Task: estimate the DFT-HSE06 result for Y3CrO6 [R-3].
Answer: theoretical band gap 4.86 eV

Q: What does optB86b-vdW give for BaAl [R3̄m]?
A: The theoretical band gap is 0.00 eV.

Q: What does DFT-HSE06 give for Cd₂SnSiN₄ [Pmn2₁]?
A: The theoretical band gap is 1.34 eV.

Task: estimate the DFT-HSE06 result for Ba3Sr3Bi2N2 [P63/mmc].
Answer: theoretical band gap 1.31 eV

Task: estimate the DFT-HSE06 result for HgCd₃Se₄ [P4̄3m].
Answer: theoretical band gap 1.06 eV

Task: estimate the DFT-HSE06 result for CdGa2GeAs4 [I-42m].
Answer: theoretical band gap 0.91 eV

Task: estimate the DFT-PBEsol result for NaCl-type lanthanum monoselenide.
Answer: theoretical band gap 0.00 eV
Experiment gives LaSe (Fm-3m) a band gap of 0 eV (NaCl type, a metal, no gap).

Q: What does G0W0 with spin-orbit coupling give for Mg₄TeS₃ [R3m]?
A: The theoretical band gap is 2.81 eV.